Simulation summary

TiSSe [P-3m1, no. 164], using the HfSSe cell parameters by r2SCAN+D3(BJ) -> nearest-neighbor distance averaged over all atoms 2.538 Å, ⟨d⟩ from the Ti site to its 6 NNs 2.538 Å
ZrSn2SSe5, sheet, on the lattice of TiSn2SSe5 by PBE -> nearest-neighbor distance averaged over all atoms 2.660 Å, vertical distance between the top and bottom atoms 3.401 Å, ⟨d⟩ from the Zr site to its 6 NNs 2.707 Å
TiSn2SSe5 [P3m1, no. 156], +1.5% uniaxial deformation along [11-20] by r2SCAN+D3(BJ) (remark: doubtful: the cells may differ in a second way, such as a distortion that only some of them made, so their differences needn't come from the stated change) -> nearest-neighbor distance averaged over all atoms 2.622 Å, shortest Se nearest-neighbour distance 2.572 Å
Sr2InVO6 [Fm-3m, no. 225], sheared by +0.75% between the [110] and [001] axes by r2SCAN -> nearest-neighbor distance averaged over all atoms 2.082 Å, shortest V nearest-neighbour distance 1.870 Å, distance from vanadium to the furthest atom in its first coordination sphere 1.870 Å
Fe5CoB6 [Amm2, no. 38], biaxially strained by +3.6% in the (100) plane, cell otherwise fixed by PBE -> nearest-neighbor distance averaged over all atoms 1.995 Å, shortest Fe nearest-neighbour distance 2.168 Å, distance from iron to the furthest atom in its first coordination sphere 2.235 Å
HfZr2N3 [P-3m1, no. 164], +2.4% strain along [11-20], no Poisson relaxation by r2SCAN -> nearest-neighbor distance averaged over all atoms 2.264 Å, shortest Hf nearest-neighbour distance 2.233 Å, distance from hafnium to the furthest atom in its first coordination sphere 2.274 Å
Sb2Se3, sheet by PBE -> nearest-neighbor distance averaged over all atoms 2.855 Å, vertical distance between the top and bottom atoms 6.901 Å, unit-cell parameter a 4.063 Å, first-shell ⟨d⟩ at the Se site 2.915 Å
NaAgCl2 [P-3m1, no. 164], biaxially strained by -2.25% in the (0001) plane, cell otherwise fixed by PBEsol -> nearest-neighbor distance averaged over all atoms 2.713 Å, shortest Cl nearest-neighbour distance 2.695 Å, distance from chlorine to the furthest atom in its first coordination sphere 2.739 Å
ordered Ge2.5Si0.5N4 [I-4, no. 82], sheared by +4.5% between the [100] and [001] axes by PBE -> nearest-neighbor distance averaged over all atoms 1.816 Å, shortest Ge nearest-neighbour distance 1.836 Å, distance from germanium to the furthest atom in its first coordination sphere 1.898 Å
PbSnS2 [R-3m, no. 166], using the PbSnSe2 cell parameters by PBE -> nearest-neighbor distance averaged over all atoms 3.053 Å, ⟨d⟩ from the S site to its 6 NNs 3.067 Å
RuTiCN [P6_3mc, no. 186], using the RuCrCN cell parameters by r2SCAN -> nearest-neighbor distance averaged over all atoms 1.977 Å, ⟨d⟩ from the Ti site to its 6 NNs 2.069 Å
WO2 [P4_2/mnm, no. 136], using the SnO2 cell parameters by PBEsol -> nearest-neighbor distance averaged over all atoms 2.012 Å, ⟨d⟩ from the W site to its 6 NNs 2.076 Å
KY2AgO4 [C2/m, no. 12], biaxially strained by -2.4% in the (010) plane, cell otherwise fixed by PBEsol -> nearest-neighbor distance averaged over all atoms 2.311 Å, shortest Ag nearest-neighbour distance 2.567 Å, distance from silver to the furthest atom in its first coordination sphere 2.613 Å
ordered WSe1.5S0.5, two-dimensional crystal, +0.5% in-plane biaxial strain by PBEsol -> nearest-neighbor distance averaged over all atoms 2.463 Å, vertical distance between the top and bottom atoms 3.386 Å, shortest S nearest-neighbour distance 2.399 Å, distance from sulfur to the furthest atom in its first coordination sphere 2.406 Å
PbSrZrSnO6 [P4/mmm], on the lattice of BaSrZrSnO6 by PBEsol -> nearest-neighbor distance averaged over all atoms 2.222 Å, ⟨d⟩ from the Pb site to its 12 NNs 2.939 Å
CoCuRh4O8 [F-43m, no. 216], -2.25% strain along [001], no Poisson relaxation by PBEsol -> nearest-neighbor distance averaged over all atoms 1.964 Å, shortest Co nearest-neighbour distance 1.918 Å, distance from cobalt to the furthest atom in its first coordination sphere 1.918 Å